DFT results

PBE predicts that ZrWN2 [P-6m2] ([0001] axis strained by +3%, remaining dimensions unchanged) has a mean distance to the closest neighbouring atom of 2.214 Å, a shortest bond length from W to its first coordination sphere of 2.152 Å and a maximum first-shell bond length around tungsten of 2.152 Å.
PBE gives GeSi3O8 [Immm] (sheared by +4.5% between the [010] and [001] axes) a mean distance to the closest neighbouring atom of 1.795 Å, a shortest bond length from Si to its first coordination sphere of 1.778 Å and a maximum first-shell bond length around silicon of 1.900 Å.
PBEsol gives Fe13Mn3 [P4/mmm] ((001)-plane biaxial strain: +1.5%, cell clamped out of plane) a mean distance to the closest neighbouring atom of 2.428 Å, a shortest bond length from Fe to its first coordination sphere of 2.424 Å and a maximum first-shell bond length around iron of 2.441 Å.
PBEsol gives a nanosheet of TiPbPBr (at the lattice parameters of ZrPbPBr) a mean distance to the closest neighbouring atom of 2.580 Å, a thickness excluding van der Waals radii of 6.883 Å and an average Ti-site bond length (5 nearest neighbors) of 2.563 Å.
PBE gives Fe2Pd3 [I4/mmm] (at the lattice parameters of Fe2Co3) a mean distance to the closest neighbouring atom of 2.409 Å and a mean first-shell distance ⟨R⟩ for the Pd site of 2.596 Å.
PBEsol gives a nanosheet of NbMoSe4 (-0.8% in-plane biaxial strain) a mean distance to the closest neighbouring atom of 2.534 Å, a thickness excluding van der Waals radii of 3.398 Å, a shortest bond length from Mo to its first coordination sphere of 2.526 Å and a maximum first-shell bond length around molybdenum of 2.535 Å.
PBE+D3(BJ) gives SnPF [P3m1] (at the lattice parameters of SnAsF) a mean distance to the closest neighbouring atom of 2.556 Å and an average P-site bond length (3 nearest neighbors) of 2.532 Å.
PBEsol gives ZrTi5 [P-6m2] ([11-20] axis strained by +3%, remaining dimensions unchanged) a mean distance to the closest neighbouring atom of 2.847 Å, a shortest bond length from Ti to its first coordination sphere of 2.817 Å and a maximum first-shell bond length around titanium of 3.100 Å.
PBEsol predicts that RePtS2Te2 [Imm2] ((100)-plane biaxial strain: +2%, cell clamped out of plane) has a mean distance to the closest neighbouring atom of 2.463 Å, a shortest bond length from Re to its first coordination sphere of 2.320 Å and a maximum first-shell bond length around rhenium of 2.787 Å.
PBE predicts that Ge3ZrO8 [Amm2] (at the lattice parameters of Hf3ZrO8) has a mean distance to the closest neighbouring atom of 1.936 Å and an average Ge-site bond length (4 nearest neighbors) of 1.952 Å.
PBE gives a nanosheet of SnMgO2 (uniaxial ε = +1.5% along the shortest lattice translation) a mean distance to the closest neighbouring atom of 2.064 Å, a thickness excluding van der Waals radii of 1.465 Å, a shortest bond length from Sn to its first coordination sphere of 2.261 Å, a maximum first-shell bond length around tin of 2.266 Å and an in-plane transverse strain of -1.027 %.
PBE gives Ge3Si3N8 [R3] (+2.25% biaxial strain in the (0001) plane, other dimensions held) a mean distance to the closest neighbouring atom of 1.798 Å, a shortest bond length from Ge to its first coordination sphere of 1.853 Å and a maximum first-shell bond length around germanium of 1.900 Å.
PBEsol predicts that a sheet of ZnAl2Se4 (on the lattice of ZnAl2S4) has a mean distance to the closest neighbouring atom of 2.384 Å, a thickness excluding van der Waals radii of 9.947 Å and a mean first-shell distance ⟨R⟩ for the Se site of 2.411 Å.
PBEsol predicts that CsMnCl3 [R-3m] (+3% uniaxial strain along [1-100], other dimensions held) (remark: not the ground state) has a mean distance to the closest neighbouring atom of 2.725 Å, a shortest bond length from Mn to its first coordination sphere of 2.501 Å and a maximum first-shell bond length around manganese of 2.543 Å.
PBE predicts that PbMg2SSe2 [P-3m1] (at the lattice parameters of PbCd2SSe2) has a mean distance to the closest neighbouring atom of 2.860 Å and an average Mg-site bond length (6 nearest neighbors) of 2.811 Å.
PBE predicts that In3Sb2As [P3m1] (sheared by +0.75% between the [0001] and [11-20] axes) has a mean distance to the closest neighbouring atom of 2.772 Å, a shortest bond length from As to its first coordination sphere of 2.680 Å and a maximum first-shell bond length around arsenic of 2.767 Å.
PBEsol predicts that Cs2AgBiBr6 [P4/mmm] (+4.5% uniaxial strain along [100], other dimensions held) has a mean distance to the closest neighbouring atom of 3.002 Å, a shortest bond length from Ag to its first coordination sphere of 2.811 Å and a maximum first-shell bond length around silver of 2.937 Å.
PBEsol gives TaNb3Mo2 [P-3m1] (+1.5% shear strain between [0001] and [1-100]) a mean distance to the closest neighbouring atom of 2.753 Å, a shortest bond length from Nb to its first coordination sphere of 2.747 Å and a maximum first-shell bond length around niobium of 2.817 Å.
PBE predicts that Sr2TiSnO6 [P4/mmm] (sheared by +2.25% between the [110] and [001] axes) has a mean distance to the closest neighbouring atom of 2.150 Å, a shortest bond length from Sn to its first coordination sphere of 2.021 Å and a maximum first-shell bond length around tin of 2.063 Å.
LDA predicts that WMoSi4 [C2/m] (sheared by +3% between the [001] and [010] axes) has a mean distance to the closest neighbouring atom of 2.560 Å, a shortest bond length from Mo to its first coordination sphere of 2.559 Å and a maximum first-shell bond length around molybdenum of 2.620 Å.
PBE gives Ruddlesden–Popper Sr3Ti2O7 ([110] axis strained by -2.4%, remaining dimensions unchanged) a mean distance to the closest neighbouring atom of 2.109 Å, a shortest bond length from Sr to its first coordination sphere of 2.483 Å and a maximum first-shell bond length around strontium of 2.791 Å.
PBEsol gives MnZn2O3 [Cm] (at the lattice parameters of CoZn2O3) a mean distance to the closest neighbouring atom of 1.953 Å and an average Mn-site bond length (4 nearest neighbors) of 1.991 Å.
PBEsol predicts that B4AlNAs4 [R3m] (at the lattice parameters of B4AlNP4) has a mean distance to the closest neighbouring atom of 1.874 Å and a mean first-shell distance ⟨R⟩ for the As site of 1.970 Å.
PBE gives AgFeC2O6 [R-3] ([0001] axis strained by -3%, remaining dimensions unchanged) (remark: not the ground state) a mean distance to the closest neighbouring atom of 1.485 Å, a shortest bond length from Fe to its first coordination sphere of 2.041 Å and a maximum first-shell bond length around iron of 2.041 Å.
PBE predicts that ZnIn6GeN8 [P3m1] (sheared by +3.38% between the [1-100] and [0001] axes) has a mean distance to the closest neighbouring atom of 2.040 Å, a shortest bond length from Zn to its first coordination sphere of 2.033 Å and a maximum first-shell bond length around zinc of 2.068 Å.
PBEsol predicts that CrFeBi2 [P-3m1] (at the lattice parameters of CrFeSb2) has a mean distance to the closest neighbouring atom of 2.599 Å and an average Bi-site bond length (6 nearest neighbors) of 2.630 Å.
PBEsol gives Sc2B2SbP3 [Fmm2] (at the lattice parameters of Al2B2SbP3) a mean distance to the closest neighbouring atom of 2.112 Å and an average Sc-site bond length (4 nearest neighbors) of 2.472 Å.
PBEsol predicts that Sr2ZrPbO6 [Fm-3m] (at the lattice parameters of Ba2ZrPbO6) has a mean distance to the closest neighbouring atom of 2.262 Å and an average Sr-site bond length (12 nearest neighbors) of 2.985 Å.
PBE gives AlP [P6_3mc] (at the lattice parameters of AlAs) a mean distance to the closest neighbouring atom of 2.478 Å and an average P-site bond length (4 nearest neighbors) of 2.482 Å.
PBE predicts that Y2HfO5 [Cmcm] (at the lattice parameters of Y2TiO5) has a mean distance to the closest neighbouring atom of 2.082 Å and an average Hf-site bond length (2 nearest neighbors) of 1.994 Å.
PBE gives Hf5C5O2 [C2/m] (at the lattice parameters of Hf5N5O2) a mean distance to the closest neighbouring atom of 1.944 Å and a mean first-shell distance ⟨R⟩ for the C site of 2.136 Å.
r2SCAN predicts that InAlSb2 [Amm2] (sheared by +4.5% between the [100] and [010] axes) has a mean distance to the closest neighbouring atom of 2.856 Å, a shortest bond length from In to its first coordination sphere of 2.873 Å and a maximum first-shell bond length around indium of 3.301 Å.